Computed values

| Formula | Symmetry | System | Functional | Remark | Result |
|---|---|---|---|---|---|
| Si₃C₂ | No. 8 | - | DFT (PBEsol) | - | volume 11.7 Å³/atom |
| strontium scandium titanium oxide SrSc₂TiO₆ | No. 164 | - | DFT (PBEsol) | - | computed band gap 1.74 eV |
| Cs2Ga2As2O | C2/m | - | DFT-LDA | - | energy of formation -0.94 eV/atom |
| ordered PtSe₁.₅Te₀.₅ | No. 156 | -1% uniaxial deformation along [11̄00] | rVV10 | - | lowest optical phonon at the zone centre (negative if imaginary) 32.72 cm⁻¹ |
| Sr₂MnO₂F₂ | No. 139 | - | DFT (PBEsol) | not the ground state; doubtful: the run may have ended in a false, metastable or unconverged electronic or spin state | lowest optical phonon at the zone centre (negative if imaginary) 119.6 cm⁻¹ |
| TiTaMg₂ intermetallic | No. 123 | - | hybrid DFT (HSE06) | doubtful | lowest optical phonon at the zone centre (negative if imaginary) 104.1 cm⁻¹ |
| iron nitride FeN₄ | No. 2 | (001) plane strained biaxially by -3%, remaining dimensions unchanged | PBEsol+DMFT | - | computed band gap 0.00 eV |
| scandium zinc aluminum germanide Sc₃ZnAl₃Ge₂ | No. 189 | - | DFT (PBEsol) | without LO-TO splitting | top optical phonon 316 cm-1 |